RPBE predicts that diffusion of the Mo vacancy along the (112)[1-10] symmetric tilt grain boundary in C11b MoSi2 (remark: not checked against measurements) has a barrier height for diffusive migration along [1-10] of 3.23 eV, a barrier height for diffusive migration along [11-1] of 3.61 eV, a migration barrier along the easiest direction, referenced to bulk of -2.10 eV and a migration barrier in the easiest direction minus the bulk's, plus the segregation energy of -2.97 eV. LAK on r²SCAN geometries predicts that an In atom (bonded to 5 O and 1 H; to 5 O without the defect; 2.22 Å from the defect) at an O vacancy holding one H (charge -1; as H on metal; the missing O was bonded to 2 In, 1 Ga and 1 Zn; nearest metals Ga at 1.9 Å, Zn at 2.1 Å, In at 2.2 Å, In at 2.4 Å and In at 3.6 Å) in amorphous indium gallium zinc oxide with an atomic ratio of In:Ga:Zn = 3:2:1 (remark: such values missed their lab check, which had only other elements; a learned potential made the glass; it may ionize in a larger cell; metals trap two of the electrons, and in HSE06 such forms are almost never as stable as charge +1) has a ¹¹⁵In quadrupolar coupling constant C_Q of -289 MHz. rev-vdW-DF2 predicts that the reaction Ir(hfac)(CO)2(g) → 5/6 IrF6(s) + 1/6 Ir(s) + 5 C(s) + 2 CO2(g) + HF(g) (hfac: hexafluoroacetylacetonate) (remark: this method missed its lab check, putting depositions too far uphill) has a reaction energy without zero-point or thermal corrections of -0.59 eV, a Gibbs free energy of reaction at 200 °C and 1 bar partial pressure of each gas of -1.80 eV, a Gibbs free energy of reaction at 300 °C and 1 bar partial pressure of each gas of -2.03 eV and a Gibbs free energy of reaction at 400 °C and 1 bar partial pressure of each gas of -2.26 eV. r²SCAN + one-dimensional multiphonon theory with HSE06 coupling predicts that the Mg-Ti pair (Mg_Si–Ti_Si) in 4H-silicon carbide (on the quasi-cubic site of Si and the quasi-cubic site of Si, net spin 2 μB at charge 0 and 1 μB at charge -1) (remark: the spin is unsure; from an extrapolated curve; near or past the s-wave limit, so it only shows fast capture; depends on where the coupling is taken; such values missed their lab check badly, and real capture can be far faster) has a hole capture cross-section σp at 300 K via direct multiphonon emission, defect charge q = -1 before capture of 7.7e-14 cm². RPBE//r²SCAN+rVV10 gives the etch step (*Ge)Ge(OH)3 + H2O(g) → *GeH + Ge(OH)4(g) (H2O breaking the last Ge-Ge back bond; once the site has reacted with 2 H2O) on (100) germanium with a 2×1 dimer reconstruction and every dimer atom singly H-terminated (1.28 nm² cell) (remark: r2SCAN+rVV10 missed its lab check on barriers; may include the relief of strain in an etched pit) an E(TS) − E(adsorbed products) of 1.50 eV. PBEsol (partly with r²SCAN force constants) + T-matrix and Boltzmann transport gives Ga-site Cu (Cu_Ga) in corundum-type gallium oxide (neutral, 2 unpaired electrons, 1e20 defects/cm³) (remark: the same calculation in r2SCAN missed its lab check; leaves out scattering by the defect's spin or reorientation) a κ_lat perpendicular to c at 300 K of 14.8 W/m·K and a κL ∥ c at 300 K of 15.4 W/m·K. LDA gives antipolar ZrO2 (Pbca) with Al at 6.25% of cation sites and 1.56% of O sites left vacant for charge compensation, dopants filling neighbouring cation planes sequentially, planes normal to b of the polar phase (stress-free, Zr30Al2O63 cell) (remark: not checked against measurements) a short lattice constant of the pseudocubic cell of 4.974 Å, a bpc (apc ≤ bpc ≤ cpc) of 5.016 Å and a max(apc, bpc, cpc) of 5.183 Å. r²SCAN ΔSCF predicts that Ga on Mg's site next to interstitial H in MgO (space group Fm-3m) (charge 0, atom: O with 1 Ga at 1.93 Å and 5 Mg at 2.14 to 2.20 Å, 1.9 Å from the defect) (remark: such values missed their lab check) has an O 1s core-level shift (CLS) referenced to the ideal bulk crystal of 0.70 eV, an initial-state contribution to the O 1s core-level shift relative to the perfect crystal of 0.98 eV and a ΔEB(O 1s) due to final-state effects (vs. the pristine host) of -0.28 eV. LAK on r²SCAN geometries predicts that a Zn atom (bonded to 3 O at 1.85 to 1.89 Å) in amorphous indium gallium zinc oxide with an atomic ratio of In:Ga:Zn = 1:3:6 (defect-free, quenched sample 5) (remark: such values missed their lab check; a learned potential made the glass) has a ⁶⁷Zn NQCC (C_Q) of 61.7 MHz. PBEsol ΔSCF on r²SCAN+rVV10 geometries gives a surface F atom (bonded to Hf; 0.5 Å below the adsorbate-free surface's top heavy atom) beside intact adsorbed NH3 on monoclinic HfO2 (-111) surface after fluorination (18.3 × 10¹⁴ F atoms/cm²) (coverage 0.76 per nm²) (remark: its lab check passed, but had no case like this; the surface is metastable, as it has a lower form; a bond of the surface opens) an EB(F 1s) (adsorbate-free surface E_vac = 0, calibrated to one experimental line) of 691.11 eV. r²SCAN on r²SCAN+rVV10 geometries gives the reaction B-N + HBr → B-Br + H-N of one molecule with one B-N bond in a-SiBCN containing 8 at.% H (Si28B24N54C8H10 cell) (mean over 3 typical bonds) (remark: the same calculation in r2SCAN+rVV10 missed its lab check on reaction energies; the glass is a bond-switching model; this glass's gap and easiest reactions may be those of defects; many such bonds gave no path; at some sites the attacked bond doesn't fully break) an E(product) − E(empty glass) − E(free molecule) of 0.70 eV. HSE06 gives H_ad–Ru_W complex, free-standing 2H-phase WS2 single layer a thermodynamically stable charge state with the Fermi level at mid-gap of 0.00 e, a highest thermodynamically stable charge state of 1 e and a lowest stable charge state of -1 e.